DFT results

B/P co-doped amorphous silica (3 B and 2 P per 14 Si, Si28B6P4O75 supercell), reaction B-O + H2S → B-SH + H-O of one molecule with one B-O bond, for cleavage of an individual 1.37 Å B–O bond chosen for a low-lying transition state, target B bearing 3 O, departing O shared by 1 B and 1 Si, bridging angle 118°
functional: r²SCAN+rVV10
remark: the glass is a bond-switching model
ZPE correction to the energy of the reactant complex (relative to the isolated molecule and pristine glass): 0.06 eV

Si(100)-(2×1), with one H on each dimer atom, then modified (H replaced by Br: 3.4 per nm²), recoil ejection of SiBr from the surface, kick along the outward normal to the group SiBr as a whole, which has 3 Si-Si bonds to the surface and whose Si lies 2.07 Å below the highest atom, 1.18 nm² cell at 0 K
functional: r²SCAN molecular dynamics
remark: this method missed its lab check on differences between elements' cohesive energies; a weaker kick already tears the group apart; the threshold for a recoil of one of its atoms alone could be quite different
E_th for recoil ejection: 18.5 eV
threshold recoil energy as a multiple of the removal energy without relaxation: 2.89

Si3H8* → SiH3SiH2SiH2* + H* on the Si-terminated CoSi2(111) surface with 1.8 PF3/nm² preadsorbed, surface cell area 1.12 nm²
functional: RPBE//rev-vdW-DF2
remark: not checked against measurements
energy of reaction with all species adsorbed separately: -0.65 eV

Bi at an W site in a-Ta40W35Si25, averaged over sites
functional: DFT-r2SCAN
remark: not checked against measurements; a learned potential made the glass; only 1 site gave a value; sites were chosen for an easy hop of the host's atom
vacancy-mediated migration barrier into an adjacent W vacancy: 0.19 eV

B hopping along the Ir/TiN coincidence interface (Ir(111) ∥ TiN(111), N-terminated), 16:13 lattice match, 13.9° rotation, strains of 0.8% and 0.8% in TiN
functional: DFT-PBEsol
remark: the same calculation in r2SCAN missed its lab check; an idealized interface
interstitial B E_m ∥ [-101]: 1.34 eV
interstitial B E_m ∥ [1-21]: 1.34 eV

O_i defect in amorphous In-Zn oxide, cation ratio In:Zn = 2:1, at a site where it rests at charge 0 as a peroxide ion, with O bonded to In at 2.16 Å, In at 2.36 Å, In at 2.43 Å, In at 2.57 Å, and O bonded to In at 2.20 Å, In at 2.31 Å
functional: DFT-HSE06
remark: a learned potential made the glass; not checked against measurements, and a related check on crystals missed; a single hole may be bound too weakly; one site in one model; a lower form of another sort isn't counted
(−1/−2) charge transition level below the CBM: 1.06 eV
(−1/−2) charge transition level above the VBM: 0.83 eV

CH2OH(ads) → CH2(ads) + OH(ads) on Rh(100)
functional: harmonic transition-state theory on RPBE//rev-vdW-DF2
log10(k_f/s⁻¹) at 200 °C: 5.1
log10(k_f/s⁻¹) at 300 °C: 6.4
log10(k_f/s⁻¹) at 400 °C: 7.4
log10 of the reverse rate constant in s⁻¹ at 300 °C, per site at unit coverages: 1.9

a-In–Ga–Zn–O with cation ratio In:Ga:Zn = 1:1:2, O atom (bonded to 2 Ga and 1 Zn; 2.53 Å from the defect) at an O vacancy holding one H (charge -1; as H on metal; the missing O was bonded to 1 In, 1 Ga and 2 Zn; nearest metals In at 1.6 Å, Ga at 1.6 Å, Zn at 2.5 Å, Ga at 2.9 Å and Zn at 2.9 Å)
functional: DFT-r2SCAN
remark: not checked against measurements; a learned potential made the glass; metals trap two of the electrons, and in HSE06 such forms are almost never as stable as charge +1; without the cell's charged background, about 0.2 eV higher per unit of positive charge; with the core hole its sign may differ
initial-state contribution to the O 1s binding energy shift from the average over O atoms in the defect-free film: -0.18 eV
O 1s BE shift (initial state only, same atom, defective minus pristine): -0.39 eV

α-AlF3(11-20), ligand transfer F* + AlCl(CH3)2 → CH3* + AlFCl(CH3), which hands CH3 to a top Al atom (originally bonded to 5 F), 1.39 nm² cell
functional: rev-vdW-DF2//r²SCAN+rVV10
remark: r2SCAN+rVV10 missed its lab check on barriers; a higher saddle may lie on the way; a lower path may exist
E(TS) − E(adsorbed state): 0.42 eV
ΔE_TS (relative to the separated reactants): -1.58 eV
reverse barrier from the adsorbed products: 0.61 eV

dehydroxylated α-quartz SiO2(0001) with siloxane bridges, etch step (*O)SiF3 + HCl(g) → *OH + SiClF3(g) (HCl breaking the last Si-O back bond; once the site has reacted with 3 HF), 1.44 nm² surface cell
functional: r²SCAN+rVV10
remark: one edge is a state of the slab's back
highest occupied level of the slab relative to the vacuum level before reaction: -8.59 eV
lowest unoccupied level of the slab relative to the vacuum level before reaction: -2.35 eV
vacuum-referenced energy of the slab's highest occupied state after reaction and desorption of any volatile product: -8.22 eV

hafnium zirconate (Pc, no. 7), defect pair of hafnium-site magnesium and hafnium-site titanium, polar orthorhombic phase, alternating Hf/Zr (001) layers, charge state -1, S = 1/2, approximately C1 symmetry
functional: r²SCAN on HSE06 geometries
remark: this charge is never the stable one
summed spin population Σρ(Hf): -0.01 electrons
summed spin population Σρ(Mg): -0.01 electrons
summed spin population Σρ(O): 1.04 electrons
summed spin population Σρ(Ti): 0.00 electrons
summed spin population Σρ(Zr): -0.02 electrons

fluorinated bixbyite In2O3(111), with 3.4 F per nm², ligand transfer F* + Al(CH3)3 → CH3* + AlF(CH3)2, which hands CH3 to a top In atom (originally bonded to 3 O and 3 F; already with 2 CH3 in place of as many F; already 2.7 Å from its original site), 1.78 nm² cell
functional: ωB97M-V//r²SCAN+rVV10
remark: not checked against measurements; other bonds change too
reaction energy from the separated reactants to the separated products: -0.68 eV
reaction energy from the separated reactants to the adsorbed products, before desorption: -3.47 eV
reaction energy of the product desorption step: 2.79 eV

MgZnO2 (Pmc2₁) with 6.25% W substitution for Zn (1.3×10²¹ cm⁻³), ordered alloy, periodic array of neutral dopants, at the undoped r2SCAN lattice, site symmetry 1, no spin-orbit coupling
functional: DFT-r2SCAN
remark: not checked against measurements; another form is close in energy, and other methods may prefer it
CB velocity ratio (doped/undoped, corrected for zone folding, at the E_F expected for 1 e⁻ per dopant): 0.77
unfolded conduction-band spectral weight at the Fermi level expected for one electron per dopant: 70 %
W-derived fraction of the conduction band (CB) at the nominal Fermi level for one electron per impurity: 19 %
conduction-band character from the original atom on the dopant site before substitution, at the one-electron-per-dopant Fermi level: 1.9 %

interstitial H near the interface of SiO2 on relaxed Si0.25Ge0.75(001), interface 2, 1.0 Å into a-SiO2, charge +1: bonded to 1 Ge + 1 Si, charge -1: bonded to 1 Si
functional: TASK
remark: one site in one model; shallow levels aren't counted; its depth differs with its charge
preferred charge state in the p-type limit (Fermi level at the Si0.25Ge0.75 VBM): 1 e
charge state with the lowest formation energy for E_F at the CBM of Si0.25Ge0.75: -1 e

pristine copper (111) substrate, surface Cu atom (bonded to 9 Cu, and to C of the adsorbate; 0.1 Å above the adsorbate-free surface's top heavy atom; one of 3 alike) beside the adsorbed product of the step W(CO)6 → W(CO)5* + CO*, adsorption density 1.14 nm⁻²
functional: r²SCAN ΔSCF on r²SCAN+rVV10 geometries
remark: its lab check passed, but had no case like this; the product may have lower forms
Cu 2p3/2 core-level binding energy (CLBE, Fermi-level reference, aligned to one measured peak): 933.00 eV
Cu 2p3/2 core-level shift with respect to the substrate line: 0.20 eV
Cu 2p3/2 CLS in the initial-state approximation, relative to the substrate peak: 0.25 eV
relaxation contribution to the Cu 2p3/2 chemical shift with respect to the substrate peak: -0.05 eV

CH3CHI adsorbed on Mo(110) precovered with 10.7 F per nm², 1.12 nm² cell
functional: rev-vdW-DF2
remark: this method missed its lab check on clean surfaces; the layer rearranges into a higher form than its reference, and a lower one may exist; an adsorbed state may be short-lived; the layer has a lower arrangement that the search missed
formation energy relative to CH4(g), HI(g) and H2(g): 0.90 eV

elementary step NiCl2* → NiCl* + Cl* on δ-phase Ni2Si(100) in the b < a < c axis setting (Ni termination) with H pre-adsorbed at 11.5 per nm², surface cell area 1.05 nm²
functional: rev-vdW-DF2
Ni–Cl distance in the transition state, breaking bond: 2.87 Å
modulus of the imaginary harmonic frequency of the transition structure on a rigid slab: 49 1/cm
q_ads(TS), net Bader charge: -0.76 e
ZPVE correction to the forward barrier height: -0.02 eV

amorphous Ga-Zn mixed oxide with a molar Ga-to-Zn ratio of 1:1, Zn atom (bonded to 4 O and 1 H; to 4 O without the defect; 1.90 Å from the defect) at an O vacancy holding one H (charge -1; as H on metal; the missing O was bonded to 2 Ga and 2 Zn; nearest metals Ga at 1.1 Å, Ga at 1.7 Å, Zn at 2.3 Å, Zn at 2.4 Å and Zn at 3.5 Å)
functional: HSE06 on r²SCAN geometries
remark: such values missed their lab check; a learned potential made the glass; metals trap two of the electrons
C_Q (e²qQ/h) of ⁶⁷Zn: 11.3 MHz

IrAl (Pm-3m, no. 221), vacancy-mediated titanium diffusion, replacing aluminum, with an aluminum-site vacancy as its partner
functional: DFT-r2SCAN
remark: this method missed its lab check; the ideal crystal is unstable in this method
extrinsic diffusion activation energy (fixed vacancy concentration): 3.43 eV

baddeleyite-type hafnium dioxide, defect pair of oxygen-site sulfur and hafnium-site tin, net charge +2, at the O lattice position having 3 Hf atoms 2.04 to 2.14 Å away
functional: DFT-r2SCAN
remark: such values missed their lab check
O 1s E_B(defective) − E_B(pristine) in the initial-state picture for an atom 4.5 Å from the defect centre: 0.70 eV

IrAl3 (P6_3/mmc, no. 194), (0001)-oriented surface, Na3As-structured slab, 15.5 Å thick, cut with steps, 8.53 by 8.53 Å periodic cell, inter-axis angle 60°, on one of the two faces, the Al atom 2.31 Å below the topmost atom
functional: DFT-r2SCAN
remark: r2SCAN probably overstates the clean faces' magnetism; may depend on the slab's thickness
Bader charge: 1.83 e
shortest aluminum-iridium distance: 2.487 Å

the aqueous oxidation of the Si-Ge bond of Si(OH)-Ge at a corner of a ten-atom cage cut from silicon and capped with H, as on a (111) face, with Si elsewhere (a cluster model of SiGe) by HO2⁻, 3 further explicit waters, etchant at 1 mol/L, multistep oxidation
functional: PBE0-D3(BJ)/SMD//B3LYP-D4
remark: this method missed its lab check; the change with temperature is unreliable; ωB97M-V's barriers for Ge and SiGe are far above those from measured etch rates
log10 of the Eyring rate constant per bond (s⁻¹) at 80 °C and 1 M etchant: 5.3

Al(C2H5)Cl2 adsorbed on Al/Cu-terminated η2-CuAl(001) (axes b < c < a)
functional: rev-vdW-DF2
shortest Al–Cu bond length between adsorbate and surface: 2.37 Å
shortest adsorbate-surface Al-Al bond length: 3.04 Å
shortest Cl–Al bond length between adsorbate and surface: 2.37 Å
d(Al–C) in the adsorbate: 1.97 Å
C–C bond length in the adsorbate: 1.54 Å
d_max(Al-Cl) within the adsorbate: 2.35 Å

V_Si near the SiO2/Si(111) interface, 8.0 Å into Si from interface 1, 4-fold Si-coordinated site
functional: DFT-HSE06
remark: one site in one model; a metastable level; a nearby site is lower; a lower state of another sort isn't counted; this method missed its lab check
(0/-1) charge transition level above the Si VBM: 0.87 eV
E_c − E(0/-1), Si: 0.25 eV
ε(0/-1) − E_VBM, a-SiO2: 4.37 eV
separation between the amorphous SiO2 conduction-band edge and the 0/-1 trap level, E_C − E_t: 3.10 eV
(-1/-2) charge transition level above the Si VBM: 0.83 eV
E_c − E(-1/-2), Si: 0.30 eV

Zn2SnO4 (P4122) doped with 3.1×10^21 cm^-3 W on Zn sites (12.5% substitution), neutral dopant in a periodic supercell, site coordinated by 6 O, undoped r2SCAN lattice parameters, site symmetry 2, without SOC
functional: HSE06 on r²SCAN geometries
remark: not checked against measurements; unreliable, as the coarse k-mesh may polarize the carriers falsely
conduction band edge spin splitting (minority minus majority): 0.006 eV

the gas-phase dissociative electron attachment e⁻ + WHEt5 → WHEt4⁻ (rearranged) + C2H5
functional: r²SCAN-D4//ωB97X-D3(BJ)
remark: not checked against measurements; a ground state's spin is unsure
thermochemical threshold at 0 K: 0.88 eV

amorphous In-Ga mixed oxide with a molar In-to-Ga ratio of 2:1, In atom (bonded to 7 O; 3.17 Å from the defect) at interstitial H (charge -1; as H on metal; nearest metals Ga at 1.6 Å, In at 2.1 Å, In at 2.6 Å, In at 3.2 Å and In at 3.5 Å)
functional: DFT-r2SCAN
remark: such values missed their lab check, which had only other elements; a learned potential made the glass; usually not the lowest form at this charge
¹¹⁵In quadrupolar coupling constant C_Q: -371 MHz
asymmetry parameter η of the electric field gradient tensor: 0.41

a-In–Ga–Zn–O with cation ratio In:Ga:Zn = 1:4:1, O atom (bonded to 1 In, 1 Ga and 2 Zn; 3.90 Å from the defect) at an O vacancy (charge 0; the missing O was bonded to 1 In, 1 Ga and 1 Zn; nearest metals Ga at 1.5 Å, In at 1.8 Å, Zn at 2.5 Å, Ga at 3.3 Å and Ga at 3.5 Å)
functional: LAK on r²SCAN geometries
remark: such values missed their lab check; a learned potential made the glass
¹⁷O C_Q: -2.39 MHz

aqueous-phase oxidation of Al(OH)2(H2O)-PH2 (a model cluster for AlP) with H2O2 at the Al-P bond, 1 M etchant, +3 explicit H2O, multi-step oxidation
functional: r²SCAN-D4/SMD//B3LYP-D4
remark: this method missed its lab check; the change with temperature is unreliable; B3LYP-D4 and ωB97M-V disagree, so the saddle may be misplaced; the metal has fewer neighbors than in many solids, so may react far more easily than its film; the metal may hold too few waters; ωB97M-V's barriers on metals are below measured ones
log10 of the Eyring rate constant per bond (s⁻¹) at 80 °C and 1 M etchant: 7.7

3C-carborundum (F-43m, no. 216), silicon interstitial, 3C polytype, charge +2, spin 1, about C3v symmetry, nucleus: Si with 4 C at 1.82 to 2.01 Å and 1 Si at 2.38 Å, 2.38 Å from the atom with the most spin, mean of 3 alike
functional: r²SCAN on HSE06 geometries
remark: the ground state is unsure; the cell is far too small for this state
spin-up minus spin-down electron count in the atom's Voronoi cell: 0.035 electrons

tetragonal (P42/nmc) HfO2 with Nd on 6.25% of the cation sites and compensating vacancies on 1.56% of the O sites, clamped to the polar phase's (001) plane at -2% biaxial strain, in its own lowest orientation, one quasi-random Hf30Nd2O63 cell
functional: DFT-r2SCAN
remark: the same calculation in r2SCAN+rVV10 missed its lab check; the tetragonal cell is distorted, and is tetragonal only on average
ΔE relative to the polar Pca2_1 film: 38.1 meV per formula unit

added oxygen atom in amorphous TiB2, one model cell, saddle point controlling the easiest unbounded migration path, neighbouring B (1.45 Å) and Ti (1.95, 2.06, 2.43 Å), no ZPE
functional: PBEsol on rescaled r²SCAN geometries
remark: not checked against measurements; the glass itself settled at a saddle, which makes this unsure; an unconverged hop may be higher; a lower path may have been missed; for H in metallic glasses such barriers are mostly above the measured ones; a learned potential made the glass
energy barrier to permeation per permeating atom measured from gas-phase O2 (S = 1): 0.66 eV